First-principles data

We ran rev-vdW-DF2//r²SCAN+rVV10 on the etch step (*Si)GeF3 + HF(g) + H2O(g) → *SiH + GeF4(g) + H2O(g) (HF breaking the last Ge-Si back bond, with H2O as the proton's relay) on Si(111) with one H bonded to every outermost Si atom (simulation cell with a 1.15 nm² cross-section parallel to the surface) (remark: not checked against measurements) and found that its initial-state coadsorption energy E$_{coads}$ for both molecules (negative values indicate binding) is -0.90 eV, its energy change of reaction, separated reactants to products after desorption is 0.46 eV, its energy of the adsorbed products relative to the separated reactants, before desorption is -0.15 eV and its total desorption energy of both gaseous products is 0.61 eV.
When the etch step (*Ge)2(*GeH)GeH + H2O(g) + H2O(g) → (*Ge)2GeH(OH) + *GeH2 + H2O(g) (H2O breaking the Ge-Ge dimer bond, with a second H2O as the proton's relay) on (2×1)-reconstructed Ge(100) surface with each dimer atom capped by a single H (computational cell spanning 1.28 nm² in the surface plane) is calculated with HSE06-D3(BJ)//r²SCAN+rVV10 (remark: not checked against measurements), the E(slab with both reactants co-adsorbed) − E(slab) − ΣE(isolated molecules) is -0.53 eV, the ΣE(isolated products) − ΣE(isolated reactants) is 0.13 eV, the reaction energy ΔE$_r$ (free reactants to adsorbed products, desorption excluded) is -0.22 eV and the desorption energy E$_{des}$ of the volatile product is 0.35 eV.
We ran r²SCAN+rVV10 on the reaction N-Hf(NMe2)3* + NH3 + NH3 → N-Hf(NH2)(NMe2)2* + HNMe2 + NH3 (co-reactant's ligand exchange; following N-H* + Hf(NMe2)4 → N-Hf(NMe2)3* + HNMe2; the grafted Hf is bonded to one NH and one NH2 of the surface) on β-Si$_3$N$_4$ (0001) surface with NH$_2$ and NH densities of 6.0 and 6.0 nm⁻², respectively (cell cross-section 1.50 nm² parallel to the surface) (remark: not checked against measurements) and found that its coadsorption energy E$_{co}$-ads of both molecules before they react, negative if bound is -1.12 eV, its energy change on going from the separated reactants to the separated products is 0.18 eV, its reaction energy at the most stable site found, from separated reactants to separated products is -0.05 eV, its E(adsorbed products) − E(separated reactants), before desorption is -0.54 eV and its total desorption energy of the two gaseous products is 0.71 eV.
When the etch step *Hf + *OH + HF(g) + H2O(g) → *Hf-F + H2O(g) + H2O(g) (HF turning OH into H2O, with H2O as the proton's relay) on amorphous HfO2 with 6.7 OH per nm² (1.19 nm² cell) is calculated with HSE06-D3(BJ)//r²SCAN+rVV10 (remark: not checked against measurements; one patch of a glass that a learned potential made), the initial-state coadsorption energy E$_{coads}$ for both molecules (negative values indicate binding) is -1.59 eV, the energy change of reaction, separated reactants to products after desorption is -0.55 eV, the reaction energy from the separated reactants to the separated products, at the best site found is -0.72 eV and the energy of the adsorbed products relative to the separated reactants, before desorption is -1.63 eV.
When the reaction O-H* + SiMe3(NMe2) + MeNH2 → O-SiMe3* + HNMe2 + MeNH2 (first ligand exchange) on α-cristobalite SiO2(101) with 4.9 single silanols per nm² (1.63 nm² cell) is calculated with ωB97M-V//r²SCAN+rVV10 (remark: not checked against measurements), the coadsorption energy E$_{co}$-ads of both molecules before they react, negative if bound is -1.72 eV, the energy change on going from the separated reactants to the separated products is -0.87 eV, the reaction energy at the most stable site found, from separated reactants to separated products is -1.03 eV, the E(adsorbed products) − E(separated reactants), before desorption is -1.51 eV and the total desorption energy of the two gaseous products is 0.64 eV.
We ran RPBE//r²SCAN+rVV10 on the etch step (*Ge)2Ge(OH)2 + H2O(g) + H2O(g) → (*Ge)Ge(OH)3 + *GeH + H2O(g) (H2O breaking the Ge-Ge back bond, with a second H2O as the proton's relay; once the site has reacted with 1 H2O) on Si0.5Ge0.5(100)-(2×1), with one H on each dimer atom (1.22 nm² cell) (remark: not checked against measurements; one random arrangement of the alloy) and found that its initial-state coadsorption energy E$_{coads}$ for both molecules (negative values indicate binding) is -0.41 eV, its energy change of reaction, separated reactants to products after desorption is 0.64 eV, its reaction energy from the separated reactants to the separated products, at the best site found is 0.61 eV, its energy of the adsorbed products relative to the separated reactants, before desorption is 0.61 eV and its desorption energy of the volatile product is 0.04 eV.
We ran r²SCAN+rVV10 on the reaction N-AlMe(OiPr)* + NH3 + NH3 → N-Al(NH2)(OiPr)* + CH4 + NH3 (co-reactant's ligand exchange; following N-H* + AlMe2(OiPr) → N-AlMe(OiPr)* + CH4; the grafted Al is bonded to one N and one NH2 of the surface) on AlN(10$\bar{1}$0) surface terminated by one NH$_2$ per top-layer Al and one H per top-layer N (cell cross-section 0.93 nm² parallel to the surface) (remark: not checked against measurements) and found that its coadsorption energy E$_{co}$-ads of both molecules before they react, negative if bound is -0.91 eV, its energy change on going from the separated reactants to the separated products is -0.24 eV, its reaction energy at the most stable site found, from separated reactants to separated products is -1.11 eV, its E(adsorbed products) − E(separated reactants), before desorption is -0.94 eV and its total desorption energy of the two gaseous products is 0.71 eV.
We ran RPBE//r²SCAN+rVV10 on the etch step *AlF3 + *O + HF(g) + H2O(g) → *AlF3-F + *O-H + H2O(g) (HF splitting its H-F bond over AlF3 and O, with H2O as the proton's relay) on fluorinated α-Al2O3(0001), with 15.3 bridging F per nm² (computational cell spanning 1.37 nm² in the surface plane) (remark: not checked against measurements) and found that its E(slab with both reactants co-adsorbed) − E(slab) − ΣE(isolated molecules) is -0.21 eV.
When the etch step *Ga + *OH + HF(g) + H2O(g) → *Ga-F + H2O(g) + H2O(g) (HF turning OH into H2O, with H2O as the proton's relay) on OH/H$_2$O-terminated GaN(0001) (3:1 ratio, one ligand on every top Ga) (simulation cell with a 1.05 nm² cross-section parallel to the surface) is calculated with rev-vdW-DF2//r²SCAN+rVV10 (remark: not checked against measurements; other bonds change too; the polar slab has an unscreened field; the surface is metastable, as it has a lower form), the initial-state coadsorption energy E$_{coads}$ for both molecules (negative values indicate binding) is -1.31 eV.
We ran RPBE//r²SCAN+rVV10 on the etch step (*C)3Si(OH) + HF(g) + HF(g) → (*C)2SiF(OH) + *CH + HF(g) (HF breaking the Si-C back bond, with a second HF as the proton's relay) on 4H-SiC(0001) surface with each topmost Si atom capped by one OH (computational cell spanning 0.98 nm² in the surface plane) (remark: not checked against measurements; on the hexagonally stacked one of this polytype's two terraces) and found that its E(slab with both reactants co-adsorbed) − E(slab) − ΣE(isolated molecules) is -0.41 eV, its ΣE(isolated products) − ΣE(isolated reactants) is 2.38 eV, its reaction energy from separated reactants to separated products at the most favorable site found is 2.23 eV, its reaction energy ΔE$_r$ (free reactants to adsorbed products, desorption excluded) is 2.23 eV and its desorption energy E$_{des}$ of the volatile product is 0.15 eV.